Within PBEsol, a Ti_Ni× center (next to 12 Ni) in cubic Ni7 Ti1 in Fm-3m (32 atoms/cell) is found to have a density of electronic states g(E) within roughly 0.4 eV on either side of the Fermi level of 1.239 states/eV per atom, a spin polarisation of the electronic states near the Fermi level of -18.37 %, a total spin moment per cell of 4.517 μ_B and a highest spin moment of any atom of 0.402 μ_B.